According to hybrid DFT (HSE06), a neutral missing Hg atom in Ca2HgI4 (R-3m) (28-atom supercell) has a calculated max. energy gap near EF of 3.976 eV and a calculated ε(lowest unoccupied) − ε(highest occupied) of 3.976 eV.

According to DFT (PBEsol), the (10-11) surface of HfCo6Si6 (P6/mmm) (11.0 Å film) has an electron work function of 5.03 eV.

At the DFT (PBEsol) level, a neutral Zr-on-Ti antisite in HfZrTi2N4 (R-3m) (32-atom cell, from the pure elements) shows a formation enthalpy of 0.14 eV.

At the DFT (LDA) level, the (100) surface of Y2IrNi (P2_1/m) (10.4 Å thick) (remark: doubtful: it includes the strain energy of another functional's geometry) shows a specific surface energy of 1.32 J m-2.

At the r2SCAN+D3(BJ)+SOC level, Se substituting for C in Zr3AlC2 MAX phase (P63/mmc) (1 in 12) shows a D(E) averaged from about 0.4 eV below to about 0.4 eV above EF of 0.288 states/eV per atom.

According to DFT (PBEsol), Fe replacing Mn in MnAu3Cu4 (Pmma) (1/4 substitution) has a D(E) averaged from about 0.4 eV below to about 0.4 eV above EF of 0.426 states/eV per atom, a spin polarisation in the vicinity of the Fermi level of -32.16 %, a net spin magnetization integrated over the cell of 15 μ_B and a maximum atom-resolved spin moment of 3.798 μ_B.

At the DFT (r2SCAN) level, Cd2ZnWO6 (P2_1/c) shows a direction-averaged hole mass mh (harmonic mean) of 0.730 m0.

At the hybrid DFT (HSE06) level, Fe replacing Al (site 1 of 3) in In3Al3NP5 (P3m1) (1/9 substitution) shows a calculated ε(lowest unoccupied) − ε(highest occupied) of 0.107 eV, a net spin magnetization integrated over the cell of 5 μ_B and a maximum atom-resolved spin moment of 3.771 μ_B.